Calculated properties

amorphous SiO2 with 4.1 OH per nm², reaction [C2H3O2]* + Ru(EtCp)(NC4H4) → EtCp* + [C2H3O2]Ru(NC4H4) (Ru(EtCp)(NC4H4) = (ethylcyclopentadienyl)(pyrrolyl)ruthenium) at a full inhibitor layer of acetic acid (bound by AcOH + OH* → C2H3O2* + H2O; 3.4 per nm²), 1.45 nm² cell
functional: rev-vdW-DF2//r2SCAN+rVV10
remark: not checked against measurements; a higher saddle may lie on the way; from a constrained structure, not a true saddle; one patch of a glass that a learned potential made; the slab has a lower form
transition-state energy referenced to the reactants at infinite separation: 2.04 eV
activation energy from the adsorbed state: 2.66 eV